Relaxed structures from a DFT study of the reaction Sc* + NbCl5(g) → [1 Nb in Sc's place, with 2 Cl adsorbed]* + ScCl3(g) at a top Sc atom (originally bonded to 5 O) on bare bixbyite Sc2O3(111)

They can include metastable forms and reference structures, such as a clean host or a free molecule. Learned potentials proposed many of the starting structures, and made any amorphous part.

A slab (Cl2NbO72Sc47), relaxed in r2SCAN+rVV10 with the first 34 atoms held:
122
Lattice="13.8763 0 0 6.9381 12.0172 0 0 0 27.5" pbc="T T F"
O 6.898 2.085 6
O 8.621 4.931 6
O 5.295 5.001 6
O 10.243 1.831 6.31
O 3.403 2.231 6.31
O 7.169 7.955 6.31
O 14.059 1.939 6.417
O 8.526 10.889 6.417
O 19.044 11.206 6.417
O 15.714 4.765 6.463
O 10.146 8.044 6.463
O 15.769 11.226 6.463
Sc 6.938 4.006 6.726
Sc 1.949 0.896 6.787
Sc 12.126 1.24 6.786
Sc 6.74 9.881 6.786
Sc 5.207 1.409 6.898
Sc 10.053 3.804 6.898
Sc 5.555 6.804 6.898
Sc 8.414 1.132 7.011
Sc 13.979 3.92 7.026
Sc 3.711 4.165 7.011
Sc 8.689 6.721 7.011
Sc 10.282 9.968 7.026
Sc 17.368 10.146 7.026
O 13.538 6.071 7.293
Sc 15.597 6.64 7.262
Sc 11.828 7.207 7.261
O 15.726 8.689 7.293
O 12.365 9.275 7.293
Sc 14.204 10.188 7.261
O 12.027 3.328 7.557
O 18.856 8.752 7.557
O 10.745 11.954 7.557
O 6.598 0.079 7.734
O 10.51 5.677 7.728
O 3.707 6.258 7.739
O 5.371 3.073 8.006
O 8.519 3.123 7.995
O 6.913 5.824 7.985
O 12.225 0.862 8.793
O 1.58 1.021 8.784
O 6.992 10.166 8.792
O 14.207 3.916 9.044
O 10.169 9.77 9.038
O 17.273 10.338 9.046
O 8.806 0.739 9.184
O 3.143 4.01 9.201
O 8.836 7.288 9.182
O 15.413 6.792 9.286
O 12.048 7.296 9.273
O 14.174 9.956 9.292
Sc 19.065 9.219 9.546
Sc 12.355 2.904 9.584
Sc 13.556 5.872 9.598
Sc 12.174 9.342 9.642
Sc 10.21 11.858 9.559
Sc 0.043 0.029 9.739
Sc 15.886 8.831 9.657
Sc 6.929 0.013 9.782
Sc 10.402 6.019 9.773
Sc 17.334 5.995 9.771
Sc 10.585 0.196 9.943
Sc 8.618 2.716 9.984
Sc 1.77 2.751 10.008
Sc 4.945 3.192 9.973
Sc 7.251 6.14 9.954
Sc 8.418 9.121 9.999
O 6.635 2.036 10.338
O 8.808 4.767 10.289
O 5.365 5.222 10.263
O 11.98 4.743 10.36
O 17.665 7.986 10.375
O 11.99 11.292 10.372
O 3.568 1.676 10.532
O 10.61 2.241 10.561
O 6.617 8.085 10.553
O 13.777 1.855 10.809
O 19.27 10.991 10.824
O 8.595 11.193 10.771
O 13.916 6.182 11.567
O 12.251 8.89 11.605
O 15.544 9.029 11.651
O 17.096 5.776 11.837
O 10.357 6.364 11.8
O 14.234 11.902 11.803
O 17.098 11.987 11.907
O 1.948 3.264 12.019
O 8.784 8.782 11.958
O 7.203 5.903 12.115
O 8.436 2.868 12.163
O 5.103 3.317 12.305
Sc 5.209 5.36 12.285
Sc 6.677 1.787 12.407
Sc 9.013 4.921 12.377
Sc 3.489 1.88 12.545
Sc 12.14 5.287 12.542
Sc 17.118 7.821 12.534
Sc 12.378 10.851 12.545
Sc 10.284 2.033 12.636
Sc 6.978 7.922 12.635
Sc 15.26 5.225 12.694
Nb 18.907 11.107 12.711
Sc 14.131 2.154 12.772
Sc 13.868 8.029 12.83
Sc 10.684 8.15 12.824
Sc 15.557 10.749 12.821
Sc 8.741 10.798 12.76
O 5.05 0.769 13.071
O 10.689 3.927 13.052
O 5.126 7.271 13.079
O 6.655 10.169 13.12
O 1.787 0.823 13.155
O 12.281 0.897 13.212
O 13.656 4.041 13.267
O 17.595 9.906 13.322
O 10.558 10.199 13.273
O 15.543 7.038 13.56
O 12.238 7.053 13.566
O 13.883 9.928 13.576
Cl 8.682 0.889 14.434
Cl 8.756 7.019 14.428

A slab (Cl2NbO72Sc47), relaxed in r2SCAN+rVV10 with the first 34 atoms held:
122
Lattice="13.8763 0 0 6.9381 12.0172 0 0 0 27.5" pbc="T T F"
O 6.898 2.085 6
O 8.621 4.931 6
O 5.295 5.001 6
O 10.243 1.831 6.31
O 3.403 2.231 6.31
O 7.169 7.955 6.31
O 14.059 1.939 6.417
O 8.526 10.889 6.417
O 19.044 11.206 6.417
O 15.714 4.765 6.463
O 10.146 8.044 6.463
O 15.769 11.226 6.463
Sc 6.938 4.006 6.726
Sc 1.949 0.896 6.787
Sc 12.126 1.24 6.786
Sc 6.74 9.881 6.786
Sc 5.207 1.409 6.898
Sc 10.053 3.804 6.898
Sc 5.555 6.804 6.898
Sc 8.414 1.132 7.011
Sc 13.979 3.92 7.026
Sc 3.711 4.165 7.011
Sc 8.689 6.721 7.011
Sc 10.282 9.968 7.026
Sc 17.368 10.146 7.026
O 13.538 6.071 7.293
Sc 15.597 6.64 7.262
Sc 11.828 7.207 7.261
O 15.726 8.689 7.293
O 12.365 9.275 7.293
Sc 14.204 10.188 7.261
O 12.027 3.328 7.557
O 18.856 8.752 7.557
O 10.745 11.954 7.557
O 6.607 0.079 7.738
O 10.502 5.674 7.738
O 3.704 6.272 7.724
O 5.377 3.077 7.986
O 8.526 3.121 8.003
O 6.913 5.823 7.996
O 12.207 0.852 8.793
O 1.571 1.003 8.778
O 6.988 10.159 8.802
O 14.204 3.92 9.037
O 10.171 9.773 9.048
O 17.278 10.349 9.044
O 8.826 0.73 9.186
O 3.147 4.018 9.171
O 8.831 7.272 9.208
O 15.41 6.796 9.276
O 12.047 7.292 9.285
O 14.179 9.957 9.288
Sc 19.07 9.214 9.545
Sc 12.384 2.917 9.562
Sc 13.572 5.875 9.648
Sc 15.893 8.811 9.594
Sc 10.215 11.885 9.581
Sc 0.046 0.029 9.74
Sc 12.167 9.341 9.65
Sc 6.938 0 9.772
Sc 3.466 5.996 9.763
Sc 10.397 6.011 9.789
Sc 10.589 0.189 9.953
Sc 1.781 2.749 9.987
Sc 8.619 2.71 9.963
Sc 4.93 3.207 9.963
Sc 7.221 6.121 9.984
Sc 8.422 9.115 10.016
O 6.67 2.042 10.259
O 5.339 5.253 10.284
O 8.792 4.736 10.352
O 11.986 4.738 10.376
O 17.66 8.002 10.35
O 12.006 11.303 10.38
O 3.559 1.697 10.548
O 10.625 2.264 10.528
O 6.616 8.08 10.569
O 13.747 1.837 10.799
O 19.233 11.002 10.846
O 8.59 11.196 10.777
O 13.938 6.168 11.614
O 12.244 8.906 11.616
O 15.517 9.005 11.588
O 17.061 5.816 11.797
O 10.344 6.374 11.811
O 14.242 11.934 11.824
O 15.754 3.284 11.922
O 10.113 0.046 11.981
O 8.768 8.798 11.988
O 5.174 3.3 12.109
O 7.164 5.872 12.158
Sc 6.61 1.841 12.288
O 8.471 2.745 12.316
Sc 9.01 4.94 12.426
Sc 5.114 5.333 12.373
Sc 10.43 2.103 12.518
Sc 17.111 7.813 12.509
Sc 12.182 5.307 12.555
Sc 6.971 7.884 12.641
Sc 12.371 10.89 12.556
Sc 3.479 2.036 12.659
Sc 15.556 10.651 12.679
Nb 18.913 11.119 12.73
Sc 14.153 2.181 12.755
Sc 15.351 5.182 12.84
Sc 13.864 8.005 12.83
Sc 10.68 8.167 12.827
Sc 8.754 10.84 12.769
O 5.038 0.819 13.069
O 1.798 0.86 13.15
O 10.704 3.969 13.064
O 5.107 7.293 13.067
O 12.264 0.927 13.217
O 6.647 10.218 13.155
O 13.657 4.042 13.3
O 17.568 9.925 13.297
O 10.564 10.22 13.283
O 12.232 7.073 13.581
O 15.551 7.095 13.564
O 13.918 9.953 13.563
Cl 3.424 4.099 14.413
Cl 8.768 6.978 14.434

A slab (Cl2NbO72Sc47), relaxed in r2SCAN+rVV10 with the first 34 atoms held:
122
Lattice="13.8763 0 0 6.9381 12.0172 0 0 0 27.5" pbc="T T F"
O 6.898 2.085 6
O 8.621 4.931 6
O 5.295 5.001 6
O 10.243 1.831 6.31
O 3.403 2.231 6.31
O 7.169 7.955 6.31
O 14.059 1.939 6.417
O 8.526 10.889 6.417
O 19.044 11.206 6.417
O 15.714 4.765 6.463
O 10.146 8.044 6.463
O 15.769 11.226 6.463
Sc 6.938 4.006 6.726
Sc 1.949 0.896 6.787
Sc 12.126 1.24 6.786
Sc 6.74 9.881 6.786
Sc 5.207 1.409 6.898
Sc 10.053 3.804 6.898
Sc 5.555 6.804 6.898
Sc 8.414 1.132 7.011
Sc 13.979 3.92 7.026
Sc 3.711 4.165 7.011
Sc 8.689 6.721 7.011
Sc 10.282 9.968 7.026
Sc 17.368 10.146 7.026
O 13.538 6.071 7.293
Sc 15.597 6.64 7.262
Sc 11.828 7.207 7.261
O 15.726 8.689 7.293
O 12.365 9.275 7.293
Sc 14.204 10.188 7.261
O 12.027 3.328 7.557
O 18.856 8.752 7.557
O 10.745 11.954 7.557
O 6.596 0.078 7.744
O 10.499 5.679 7.753
O 3.713 6.258 7.757
O 5.366 3.078 7.995
O 8.521 3.117 7.979
O 6.919 5.832 7.985
O 12.243 0.853 8.78
O 1.572 1.012 8.779
O 7.008 10.166 8.786
O 14.202 3.926 9.046
O 10.17 9.764 9.038
O 17.265 10.336 9.038
O 8.808 0.727 9.174
O 3.146 4.023 9.217
O 8.843 7.296 9.211
O 15.417 6.789 9.297
O 12.034 7.299 9.282
O 14.181 9.961 9.292
Sc 19.041 9.243 9.518
Sc 12.358 2.905 9.58
Sc 13.554 5.879 9.611
Sc 12.193 9.358 9.601
Sc 10.21 11.859 9.551
Sc 0.044 0.029 9.736
Sc 15.881 8.821 9.668
Sc 6.927 0.035 9.809
Sc 3.491 5.989 9.812
Sc 10.384 6.005 9.811
Sc 10.596 0.196 9.916
Sc 8.625 2.68 9.964
Sc 1.765 2.754 9.998
Sc 4.939 3.198 9.991
Sc 7.254 6.143 9.96
Sc 8.427 9.131 10.001
O 6.631 2.05 10.338
O 8.769 4.738 10.297
O 5.407 5.233 10.328
O 11.968 4.748 10.382
O 17.67 7.995 10.388
O 11.994 11.295 10.369
O 3.535 1.655 10.507
O 10.646 2.221 10.53
O 6.595 8.131 10.498
O 13.774 1.849 10.8
O 19.276 10.989 10.81
O 8.601 11.166 10.776
O 13.902 6.185 11.58
O 12.294 8.901 11.565
O 15.536 9.015 11.663
O 14.227 11.938 11.838
O 17.122 5.758 11.88
O 10.28 6.332 11.876
O 17.108 11.96 11.87
O 1.919 3.255 12.01
O 8.751 8.744 12.042
O 8.507 2.737 12.066
O 7.29 6.083 12.114
O 4.986 3.28 12.153
Sc 8.908 4.77 12.382
Sc 5.311 5.319 12.405
Sc 3.468 1.873 12.515
Sc 6.637 1.908 12.465
Sc 17.109 7.791 12.541
Sc 6.836 8.042 12.483
Sc 12.407 10.904 12.539
Sc 10.324 1.994 12.626
Sc 12.095 5.279 12.556
Sc 15.254 5.216 12.692
Sc 10.769 8.199 12.675
Nb 18.878 11.119 12.693
Sc 14.117 2.157 12.765
Sc 13.888 8.033 12.838
Sc 8.738 10.809 12.766
Sc 15.55 10.767 12.827
O 5.047 0.797 13.084
O 10.653 3.909 13.062
O 5.11 7.26 13.101
O 6.642 10.187 13.107
O 1.758 0.813 13.156
O 12.269 0.907 13.196
O 10.572 10.206 13.234
O 13.631 4.042 13.267
O 17.603 9.897 13.314
O 15.526 7.026 13.574
O 12.202 7.088 13.556
O 13.88 9.934 13.576
Cl 6.941 4.082 14.24
Cl 8.882 0.8 14.471

A slab (Cl2NbO72Sc47), relaxed in r2SCAN+rVV10 with the first 34 atoms held:
122
Lattice="13.8763 0 0 6.9381 12.0172 0 0 0 27.5" pbc="T T F"
O 6.898 2.085 6
O 8.621 4.931 6
O 5.295 5.001 6
O 10.243 1.831 6.31
O 3.403 2.231 6.31
O 7.169 7.955 6.31
O 14.059 1.939 6.417
O 8.526 10.889 6.417
O 19.044 11.206 6.417
O 15.714 4.765 6.463
O 10.146 8.044 6.463
O 15.769 11.226 6.463
Sc 6.938 4.006 6.726
Sc 1.949 0.896 6.787
Sc 12.126 1.24 6.786
Sc 6.74 9.881 6.786
Sc 5.207 1.409 6.898
Sc 10.053 3.804 6.898
Sc 5.555 6.804 6.898
Sc 8.414 1.132 7.011
Sc 13.979 3.92 7.026
Sc 3.711 4.165 7.011
Sc 8.689 6.721 7.011
Sc 10.282 9.968 7.026
Sc 17.368 10.146 7.026
O 13.538 6.071 7.293
Sc 15.597 6.64 7.262
Sc 11.828 7.207 7.261
O 15.726 8.689 7.293
O 12.365 9.275 7.293
Sc 14.204 10.188 7.261
O 12.027 3.328 7.557
O 18.856 8.752 7.557
O 10.745 11.954 7.557
O 10.506 5.673 7.747
O 3.709 6.261 7.749
O 6.605 0.085 7.756
O 5.366 3.078 7.986
O 8.525 3.114 7.993
O 6.916 5.826 7.98
O 12.218 0.849 8.787
O 1.562 1.017 8.772
O 6.983 10.179 8.788
O 14.209 3.925 9.038
O 10.177 9.768 9.038
O 17.27 10.339 9.046
O 8.814 0.727 9.203
O 3.136 4.02 9.199
O 8.842 7.28 9.193
O 15.415 6.782 9.285
O 12.039 7.296 9.284
O 14.182 9.963 9.3
Sc 19.068 9.216 9.542
Sc 12.384 2.916 9.554
Sc 13.549 5.883 9.605
Sc 15.888 8.806 9.611
Sc 10.207 11.853 9.551
Sc 0.044 0.03 9.735
Sc 12.179 9.343 9.657
Sc 6.926 0.033 9.817
Sc 3.488 5.987 9.798
Sc 10.381 6.001 9.816
Sc 10.59 0.184 9.941
Sc 1.765 2.749 9.992
Sc 8.617 2.701 9.983
Sc 4.922 3.207 9.967
Sc 7.247 6.149 9.962
Sc 8.418 9.124 9.986
O 6.64 2.077 10.33
O 8.784 4.728 10.347
O 5.385 5.233 10.293
O 11.981 4.741 10.372
O 17.662 7.986 10.375
O 11.997 11.302 10.39
O 3.532 1.655 10.491
O 10.663 2.247 10.5
O 6.616 8.118 10.535
O 13.767 1.855 10.802
O 19.24 11.001 10.836
O 8.589 11.202 10.764
O 13.907 6.195 11.574
O 12.263 8.906 11.62
O 15.526 8.99 11.607
O 10.312 6.344 11.849
O 17.125 5.76 11.87
O 8.794 8.812 11.935
O 14.243 11.962 11.865
O 10.139 0.026 11.972
O 1.926 3.261 12
O 4.958 3.289 12.114
O 7.244 5.999 12.066
O 8.557 2.673 12.157
Sc 6.592 1.962 12.414
Sc 5.299 5.322 12.378
Sc 3.461 1.867 12.503
Sc 10.461 2.089 12.486
Sc 8.93 4.848 12.469
Sc 17.141 7.771 12.525
Sc 12.116 5.31 12.551
Sc 6.992 7.946 12.632
Sc 12.396 10.892 12.557
Sc 15.261 5.225 12.689
Sc 15.559 10.657 12.677
Nb 18.914 11.109 12.719
Sc 14.142 2.167 12.764
Sc 13.853 8.019 12.84
Sc 10.662 8.162 12.829
Sc 8.751 10.805 12.756
O 5.057 0.815 13.079
O 10.684 3.953 13.083
O 5.143 7.269 13.077
O 6.652 10.192 13.131
O 1.767 0.821 13.153
O 12.289 0.911 13.215
O 13.646 4.047 13.263
O 17.582 9.911 13.301
O 10.571 10.232 13.264
O 15.54 7.038 13.555
O 12.227 7.07 13.578
O 13.931 9.943 13.576
Cl 6.886 3.962 14.239
Cl 8.736 7.248 14.479
